Calculated properties

* Cu2ZnSnO4 [C2/m], neutral Sn vacancy, 32-atom cell, from the pure elements: PET-OMat-S+D3(BJ) (machine-learned potential) ΔEf 6.75 eV
* NbV4Pt5 (101) [P4/mmm], 10.7 Å film: r²SCAN (remark: doubtful: the cells may differ in a second way, such as a distortion that only some of them made, so their differences needn't come from the stated change) surface energy γ 2.67 J/m^2
* Li2TiO3 [C2/c], (010) surface, 4.3 Å film: WC theoretical E_gap 2.13 eV
* CsRbBi2S4 [C2], (100) surface, 15.7 Å film: mBEEF theoretical E_gap 2.08 eV
* TaNb5Mo6 [C2/m], Hf replacing Nb (site 3 of 3), 1 in 10: rev-vdW-DF2 mean density of states in a window of roughly ±0.4 eV centred on EF 0.788 states/eV per atom
* Mo3Rh [Pm-3n]: r²SCAN mean density of states in a window of roughly ±0.4 eV centred on EF 1.143 states/eV per atom, G_Hill 105.1 GPa, Young's modulus E in the Hill approximation 280.2 GPa, stiffness matrix element C11 509.6 GPa, stiffness matrix element C12 165.2 GPa, stiffness matrix element C44 74.62 GPa
* CaMn2Bi2 [P-3m1], Fe replacing Mn, 1 in 12: GGA-PBEsol (remark: doubtful: the moment doesn't fit the electron count, so bands are partly filled on this k-mesh) total spin magnetic moment of the cell 1.223 μ_B, largest atomic spin magnetic moment 3.912 μ_B
* Ga4AlAs4Sb (11-20) [R3m], 6.1 Å film: HSE06 mean nearest-neighbour (NN) spacing 2.467 angstrom, z_max − z_min of the slab's atomic positions 4.939 angstrom, shortest interatomic distance d_min 2.429 angstrom
* delafossite YCuO2 [R-3m], Pb substituting for Y, 1 in 7: TM (remark: doubtful: it includes the strain energy of another functional's geometry) ΔE_sub 6.96 eV
* Sc3Sb2Te [P63/mmc], neutral Te vacancy, 48-atom cell: r²SCAN mean outward relaxation of the nearest neighbours around the defect 0.025 angstrom, largest displacement magnitude among host-lattice atoms 0.040 angstrom
* LaPd3In2 [P6_3/mmc], neutral La self-interstitial, 36-atom cell, from the pure elements: HSE06 (remark: doubtful: it includes the strain energy of another functional's geometry) ΔEf 2.08 eV
* D022 TaAl3 [I4/mmm], Sb replacing Al (site 1 of 2), 1 in 27: r2SCAN+SOC mean density of states in a window of roughly ±0.4 eV centred on EF 0.241 states/eV per atom
* Hf3Ta4C7 [Cm], B replacing C (site 6 of 7), 1 in 21: GGA-PBEsol ΔE_sub 0.53 eV
* VCo8 (110) [I4/mmm], 5.2 Å film: MACE-MPA-0 (machine-learned potential) surface energy γ 2.73 J/m^2
* GaB5P6 [P1], Si substituting for B (site 3 of 5), 1 in 10: r²SCAN ΔE_sub 1.73 eV
* MnGa2S4 [R3m], two-dimensional crystal, 2 layers: r²SCAN total magnetic moment per atom 0.65 μB per atom
* anatase TiO2 [I41/amd]: LAK (remark: doubtful: it includes the strain energy of another functional's geometry) heat of formation -3.40 eV/atom [lab value: formation enthalpy -224.6 kcal/mol (anatase, 298 K)]
* HfV8MoW2 [P3m1]: PET-OMat-S (machine-learned potential) G_Hill 65.35 GPa, Young's modulus E in the Hill approximation 176.2 GPa, stiffness matrix element C11 289.6 GPa, stiffness matrix element C12 143.3 GPa, stiffness matrix element C13 152.2 GPa, stiffness matrix element C33 269.8 GPa
* Hf2TeS3Cl4 [Cm]: rev-vdW-DF2 absorption edge at α = 10 μm⁻¹ 2.931 eV, reflectance at 589 nm 21.44 %, real part of the complex refractive index at 589 nm 2.664, k (589 nm) 0.375, real part of the complex refractive index at 193 nm 2.133, k (193 nm) 1.232
* Ca3Au4Zn7 [P-1], neutral Au vacancy (5-fold site), 28-atom cell, from the pure elements: rev-vdW-DF2 (remark: doubtful: it includes the strain energy of another functional's geometry) ΔEf 1.81 eV
* MgCu2SiSe4 [Pmn21]: LDA theoretical largest gap near EF 0.657 eV, theoretical E_gap (HOMO-LUMO) 0.657 eV
* Ca2YAu3 [C2/m], Hf replacing Y, 1 in 4: r2SCAN+SOC mean density of states in a window of roughly ±0.4 eV centred on EF 0.520 states/eV per atom
* TaNb3W4 [I4mm]: PET-OMat-S (machine-learned potential) G_Hill 68.85 GPa, Young's modulus E in the Hill approximation 187.5 GPa, highest phonon frequency at q = 0 for the cell used in the calculation 236.5 1/cm, alloy formation enthalpy from the P4/nmm parent compounds NbW and TaW 0.141 meV per atom, νH 0.362, vL (polycrystal) 4.684 km/s
* In7RuSb8 [P-4m2], far pair: TM (remark: doubtful) total spin magnetic moment of the cell 0.499 μ_B, largest atomic spin magnetic moment 0.111 μ_B